rhombohedral In3GaSe2S2 (space group R3m, no. 160), +1.5% uniaxial strain along [11-20]
functional: r2SCAN+D3(BJ)
mean transverse strain: -0.412 %

3R beta-CuCNS (space group R3m), +1% uniaxial strain along [11-20]
functional: DFT-r2SCAN
mean transverse strain: -0.301 %

trigonal SrCoO6Br (space group P312, no. 149), -0.5% uniaxial strain along [0001]
functional: DFT-r2SCAN
mean transverse strain: 0.078 %

D019 Fe3Ga (space group P63/mmc), +0.8% uniaxial strain along [0001]
functional: DFT-PBEsol
mean transverse strain: -0.153 %

hexagonal BaAgP (space group P-6m2, no. 187), -4.5% uniaxial strain along [0001]
functional: DFT-HSE06
mean transverse strain: 0.679 %

1T-NbTe2 (space group P-3m1, no. 164), -1.5% uniaxial strain along [1-100]
functional: r2SCAN+D3(BJ)
mean transverse strain: 0.400 %

rhombohedral In7N2P4As (space group R3m, no. 160), -1.5% uniaxial strain along [11-20]
functional: DFT-r2SCAN
mean transverse strain: 0.440 %

hexagonal YSi2, +0.8% uniaxial strain along [0001]
functional: DFT-r2SCAN
mean transverse strain: -0.151 %

rhombohedral MgHfN2 (space group R-3m, no. 166), -0.5% uniaxial strain along [0001]
functional: DFT-r2SCAN
mean transverse strain: 0.061 %

hexagonal-diamond Ge (space group P63/mmc, no. 194), +3% uniaxial strain along [1-100]
functional: DFT-r2SCAN
mean transverse strain: -0.466 %

trigonal Pt3Se4Te2 (space group P3m1, no. 156), +0.8% uniaxial strain along [11-20]
functional: r2SCAN+D3(BJ)
mean transverse strain: -0.355 %

Ag3PO4 (space group P-3m1), +1% uniaxial strain along [11-20]
functional: DFT-HSE06
mean transverse strain: -0.460 %

trirutile MgTa2O6, -1.6% uniaxial strain along [110]
functional: DFT-HSE06
mean transverse strain: 0.225 %

hexagonal ZrTe (space group P-6m2, no. 187), -0.75% uniaxial strain along [11-20]
functional: DFT-r2SCAN
mean transverse strain: 0.211 %

tetragonal SrAg2S2 (space group I41/amd, no. 141), -1% uniaxial strain along [110]
functional: DFT-HSE06
mean transverse strain: 0.287 %

tetragonal Ba2IrZnN (space group P4/mmm, no. 123), -1% uniaxial strain along [110]
functional: DFT-r2SCAN
mean transverse strain: 0.355 %

PtPdNi2Si2 (space group P4mm), -0.8% uniaxial strain along [001]
functional: DFT-r2SCAN
mean transverse strain: 0.289 %

tetragonal BiSeO (space group I4/mmm, no. 139), -1% uniaxial strain along [001]
functional: DFT-PBEsol
mean transverse strain: 0.213 %

tetragonal Au2BrI (space group P-421m, no. 113), -0.5% uniaxial strain along [110]
functional: r2SCAN+D3(BJ)
mean transverse strain: 0.172 %

tetragonal InAlN2 (space group I-42d, no. 122), -0.5% uniaxial strain along [001]
functional: DFT-r2SCAN
mean transverse strain: 0.181 %

trigonal HfZr4Se10 (space group P-3m1, no. 164), +2% uniaxial strain along [11-20]
functional: r2SCAN+rVV10
mean transverse strain: -0.401 %

α-B (space group R-3m, no. 166), +2.25% uniaxial strain along [11-20]
functional: DFT-r2SCAN
mean transverse strain: -0.364 %

tetragonal Sr2NbO4 (space group I4/mmm, no. 139), +2% uniaxial strain along [110]
functional: DFT-r2SCAN
mean transverse strain: -0.654 %

FrTl2NbS4 (space group I-42m), +1.6% uniaxial strain along [110]
functional: DFT-r2SCAN
mean transverse strain: -0.767 %